Simulation summary

CrPO₅, substitutional S impurity at the P site in a sheet, 1 in every 4 substituted
functional: PBEsol
net spin moment of the cell: 5 μB
largest spin moment on one atom: 0.955 μB

MgScRhPt (P4̄2m, tetragonal)
functional: PET-OMAD-S (machine-learned potential)
energy of formation: -0.9 eV/atom

Sc₂Pd₃Al (P3̄m1, trigonal), (101̄0) slab, 3.9 Å thin film
functional: r²SCAN+D3(BJ)
density of states within about 0.2 eV of the Fermi level: 0.691 states/eV per atom

Nb₂Zn₃Ga (R3̄m, rhombohedral), neutral vacancy on the Zn sublattice, supercell size: 24 atoms, reference: pure elements
functional: HSE06
remark: doubtful: it includes the strain energy of another functional's geometry
defect formation energy: 1.8 eV